{"formula": "cubic Laves phase LaOs2", "xc": "PBEsol+SOC", "DOS near EF (about ±0.2 eV) [states/eV per atom]": 1.114}
{"formula": "CoSbSr", "sg": "P63/mmc, hexagonal", "xc": "PBEsol+SOC", "remark": "doubtful", "DOS near EF (about ±0.2 eV) [states/eV per atom]": 1.105}
{"formula": "3R-CaGe2", "sg": "R-3m", "xc": "r2SCAN", "DOS near EF (about ±0.2 eV) [states/eV per atom]": 0.155, "average electron speed at the Fermi level [10⁵ m/s]": 4.312, "shear modulus (VRH average) [GPa]": 45.23, "E_VRH [GPa]": 107.3, "elastic constant C11 [GPa]": 118.5, "elastic constant C12 [GPa]": 26.39}
{"formula": "tin monocarbide (SnC)", "sg": "P21/m, monoclinic", "case": "at 2.5 GPa", "xc": "LDA", "DOS near EF (about ±0.2 eV) [states/eV per atom]": 0.304}
{"formula": "Co3Ta", "sg": "P63/mmc, hexagonal", "xc": "r2SCAN", "DOS near EF (about ±0.2 eV) [states/eV per atom]": 0.802, "shear modulus (VRH average) [GPa]": 140.4, "E_VRH [GPa]": 359.8, "elastic constant C11 [GPa]": 466.4, "elastic constant C12 [GPa]": 194.0, "elastic constant C13 [GPa]": 155.8}
{"formula": "Pt2Sc3Zr", "sg": "P4/mmm, tetragonal", "xc": "AM05", "DOS near EF (about ±0.2 eV) [states/eV per atom]": 0.871}
{"formula": "HgP4PbSi2", "sg": "I-4, tetragonal", "xc": "LDA", "DOS near EF (about ±0.2 eV) [states/eV per atom]": 0.192}
{"formula": "rock-salt uranium monoantimonide", "xc": "LDA", "DOS near EF (about ±0.2 eV) [states/eV per atom]": 4.226, "average electron speed at the Fermi level [10⁵ m/s]": 0.842, "spin polarisation near the Fermi level [%]": 84.71, "highest spin moment of any atom [μB]": 2.203, "expt.": "ordered moment = 2.82 μB (for U, antiferromagnetic)"}
{"formula": "PbSiGe2", "sg": "Pmm2", "case": "on the lattice of SnSiGe2", "xc": "LDA", "DOS near EF (about ±0.2 eV) [states/eV per atom]": 0.097}
{"formula": "IrNi5", "sg": "P-62m, hexagonal", "case": "(0001) in-plane biaxial strain of +1.5%", "xc": "PBEsol", "DOS near EF (about ±0.2 eV) [states/eV per atom]": 1.599, "spin polarisation near the Fermi level [%]": -58.87, "highest spin moment of any atom [μB]": 0.727, "strain energy [meV atom⁻¹]": 6.451, "avg. in-plane stress (+ = tension) [GPa]": 6.145}
{"formula": "Zn2GaMg", "sg": "Pmma", "xc": "r2SCAN+SOC", "DOS near EF (about ±0.2 eV) [states/eV per atom]": 0.294}
{"formula": "AlMo2Ni3", "sg": "P4/mmm, tetragonal", "xc": "MGGAC", "DOS near EF (about ±0.2 eV) [states/eV per atom]": 0.815}
{"formula": "Al3Rh3Si", "sg": "R-3m, rhombohedral", "xc": "r2SCAN", "DOS near EF (about ±0.2 eV) [states/eV per atom]": 0.512, "shear modulus (VRH average) [GPa]": 70.90, "E_VRH [GPa]": 188.7, "elastic constant C11 [GPa]": 310.9, "elastic constant C12 [GPa]": 147.8, "elastic constant C13 [GPa]": 112.1}
{"formula": "B3Ru2", "sg": "P63/mmc, hexagonal", "case": "+2% (11-20) biaxial strain, out-of-plane dimension fixed", "xc": "OFR2", "DOS near EF (about ±0.2 eV) [states/eV per atom]": 0.221, "strain energy [meV atom⁻¹]": 17.77, "avg. in-plane stress (+ = tension) [GPa]": 14.76}
{"formula": "FeRu2Ti3", "sg": "P4/mmm, tetragonal", "case": "at 6 GPa", "xc": "r2SCAN", "DOS near EF (about ±0.2 eV) [states/eV per atom]": 0.238}
{"formula": "Co2Fe4NiPd", "sg": "P4mm, tetragonal", "case": "uniaxially strained by +2% along [110], zero transverse strain", "xc": "PBEsol", "DOS near EF (about ±0.2 eV) [states/eV per atom]": 0.966, "spin polarisation near the Fermi level [%]": -68.93, "highest spin moment of any atom [μB]": 2.853}
{"formula": "NbMoAuAl5", "sg": "Pmm2", "xc": "PBEsol", "DOS near EF (about ±0.2 eV) [states/eV per atom]": 0.340, "shear modulus (VRH average) [GPa]": 91.69, "E_VRH [GPa]": 228.2, "Poisson's ratio νH in the Hill approximation": 0.244, "speed of sound (longitudinal, polycrystalline) [km s⁻¹]": 6.223, "transverse sound velocity vt of the polycrystalline aggregate [km s⁻¹]": 3.620}
{"formula": "Lu2NiIrAl4", "sg": "Amm2", "case": "+3% biaxial strain in the (010) plane, other dimensions held", "xc": "PBEsol", "DOS near EF (about ±0.2 eV) [states/eV per atom]": 0.519, "strain energy [meV atom⁻¹]": 20.56, "avg. in-plane stress (+ = tension) [GPa]": 6.053}
{"formula": "CrMoO3", "sg": "R-3c, rhombohedral", "xc": "LDA", "DOS near EF (about ±0.2 eV) [states/eV per atom]": 0.845, "spin polarisation near the Fermi level [%]": 15.69, "highest spin moment of any atom [μB]": 3.422}
{"formula": "F2PtS2", "sg": "C2/m, monoclinic", "case": "at 4.5 GPa", "xc": "optB88-vdW", "DOS near EF (about ±0.2 eV) [states/eV per atom]": 0.471}
{"formula": "Co3Rh3Ti2", "sg": "R-3m, rhombohedral", "xc": "PBEsol", "DOS near EF (about ±0.2 eV) [states/eV per atom]": 1.199}
{"formula": "FeNb2V3", "sg": "R-3m, rhombohedral", "case": "(0001) in-plane biaxial strain of -1.6%", "xc": "r2SCAN", "DOS near EF (about ±0.2 eV) [states/eV per atom]": 0.871, "strain energy [meV atom⁻¹]": 6.617, "avg. in-plane stress (+ = tension) [GPa]": -4.461}
{"formula": "Al3CoHf2", "sg": "Cmmm, orthorhombic", "case": "constrained to the Ti2CoAl3 lattice", "xc": "LDA", "DOS near EF (about ±0.2 eV) [states/eV per atom]": 0.687}
{"formula": "Cu2Zn2SSe3", "sg": "Cmmm", "xc": "PBEsol", "DOS near EF (about ±0.2 eV) [states/eV per atom]": 0.366}
{"formula": "Ag2AuS2", "sg": "I4/mmm, tetragonal", "xc": "rev-vdW-DF2", "DOS near EF (about ±0.2 eV) [states/eV per atom]": 0.211}
{"formula": "Cu3Au-type Pt3Ti", "xc": "WC", "remark": "doubtful", "DOS near EF (about ±0.2 eV) [states/eV per atom]": 0.471, "average electron speed at the Fermi level [10⁵ m/s]": 2.372}
{"formula": "NbTiMoS6", "sg": "P3m1", "case": "-2% biaxial strain in the (0001) plane", "xc": "rVV10", "remark": "doubtful: the average over energy may be far from the value at the Fermi level itself, and can even change the other way", "DOS near EF (about ±0.2 eV) [states/eV per atom]": 0.446}
{"formula": "CaMg2Ir", "sg": "Cmcm", "xc": "SCAN", "DOS near EF (about ±0.2 eV) [states/eV per atom]": 0.390}
{"formula": "Zr2CoGe2", "sg": "C2/m", "case": "at 5 GPa", "xc": "PBEsol", "DOS near EF (about ±0.2 eV) [states/eV per atom]": 0.586}
{"formula": "Ca2FeIr4Ge3", "sg": "P-4m2", "xc": "PBEsol", "DOS near EF (about ±0.2 eV) [states/eV per atom]": 0.574, "spin polarisation near the Fermi level [%]": -29.28, "highest spin moment of any atom [μB]": 2.619}
{"formula": "Al4CuNiRh2", "sg": "Amm2, orthorhombic", "case": "at 20 GPa", "xc": "r2SCAN-L", "DOS near EF (about ±0.2 eV) [states/eV per atom]": 0.354}
{"formula": "AgIn2NiPd2", "sg": "P3m1, trigonal", "xc": "HSE06", "DOS near EF (about ±0.2 eV) [states/eV per atom]": 0.330}